First-principles data

monoclinic Al2GeO6H2 (C2/c) by DFT (r2SCAN) -> ΔHf -2.3 eV/atom
Ba2SbCl (Pnma) by r2SCAN+rVV10 -> atomic volume 38 Å³ per atom
CsBiO2 (P21/c) by r2SCAN+rVV10 -> D_calc 6.85 g cm⁻³, ΔE vs. competing phases 37 meV atom⁻¹, cohesive energy per atom 3.73 eV/atom
orthorhombic CaBa2F6 (Immm) by DFT (r2SCAN) -> D_calc 4.51 g cm⁻³, ΔE vs. competing phases 43 meV atom⁻¹, cohesive energy per atom 5.43 eV/atom
tetragonal MnRbOCl2 (I4/mcm) by r2SCAN+U -> D_calc 3.60 g cm⁻³, ΔE vs. competing phases 218 meV atom⁻¹
orthorhombic rubidium tetrathiophosphate (Rb3PS4) (Pnma) by HSEsol -> ΔHf -1.1 eV/atom
monoclinic Ag5Na2F8 (C2/m) by DFT (r2SCAN) -> ΔHf -1.6 eV/atom
AsO2Cl3 (Cc) by DFT (r2SCAN) -> theoretical electronic band gap 3.0 eV
rhombohedral perovskite LAO by DFT (r2SCAN) -> ΔHf -3.6 eV/atom; vs expt.: formation enthalpy -1801.6 kJ/mol, or -3.7345 eV/atom (perovskite, 298 K)
tetragonal Na4Sr2O9P2 (I4/m) by DFT (r2SCAN) -> net spin moment 0.0 Bohr magnetons per atom
tetragonal BiInPd2 (P4/mmm) by DFT (r2SCAN) -> ΔHf -0.4 eV/atom
Rb2CuBr6 (C2/c) by r2SCAN+rVV10 -> net spin moment 0.0 Bohr magnetons per atom
ScPtCu (P-62m) by DFT (r2SCAN) -> D_calc 10.11 g cm⁻³, ΔE vs. competing phases 80 meV atom⁻¹, cohesive energy per atom 5.33 eV/atom, N(EF) 0.54 per eV per atom
monoclinic PbSCl (C2/m) by r2SCAN+rVV10 -> D_calc 5.49 g cm⁻³, ΔE vs. competing phases 36 meV atom⁻¹, cohesive energy per atom 3.42 eV/atom
tetragonal Zn2MgP2 (P42/nmc) by r2SCAN+rVV10 -> net spin moment 0.0 Bohr magnetons per atom
cubic MoSBr (F-43m) by r2SCAN+D4 -> ΔHf -0.9 eV/atom
Ti2VCo (Fm-3m) by DFT (r2SCAN) -> atomic volume 14 Å³ per atom
O3-TiNaO2 by r2SCAN+U -> theoretical smallest direct gap 1.59 eV
tetragonal AlZn2CuSe4 (I-42m) by r2SCANh -> theoretical smallest direct gap 2.18 eV, D_calc 5.04 g cm⁻³, ΔE vs. competing phases 0 meV atom⁻¹
tetragonal NiBaC2 (P4/nmm) by DFT (r2SCAN) -> atomic volume 21 Å³ per atom
Ti5Nb4Ga (P4/mmm) by DFT (PBE) -> atomic volume 17 Å³ per atom
tetragonal Os2SrLi2O7 (I4/mmm) by DFT (r2SCAN) -> highest magnetic moment on any atom 1.03 μB, μ0M 0.00 T
rhombohedral calcium cyanamide (CaCN2) (R-3m) by AFQMC on cohesion (against r2SCAN) -> ΔE_coh (AFQMC − DFT) -0.13 eV/atom
LiCuS (P4/nmm) by HSEsol -> ΔHf -0.9 eV/atom
rhombohedral CoNiF6 (R-3) by DFT (r2SCAN) -> theoretical smallest direct gap 0.49 eV
tetragonal ZnLi2O2 (P-4m2) by DFT (r2SCAN) -> theoretical smallest direct gap 3.27 eV
tetragonal CuTlSe (P4/nmm) by hybrid DFT (HSE06) -> atomic volume 24 Å³ per atom
monoclinic lutetium niobate (LuNbO4) (P2/c) by an optimally tuned hybrid (PBE-based) -> tuned fraction of short-range exact exchange 23.5 %, spread of the Wannier function used for tuning 1.13 Å²
monoclinic V2O4H (Pm) by r2SCAN+rVV10 -> net spin moment 0.4 Bohr magnetons per atom
orthorhombic AlAuS2 (Fdd2) by r2SCAN+rVV10 -> atomic volume 21 Å³ per atom
Sr3BiMnF5 (P4/nmm) by DFT (r2SCAN) -> D_calc 5.47 g cm⁻³, ΔE vs. competing phases 14 meV atom⁻¹, cohesive energy per atom 4.83 eV/atom
hexagonal MgKP (P-6m2) by DFT (r2SCAN) -> D_calc 1.86 g cm⁻³, cohesive energy per atom 2.62 eV/atom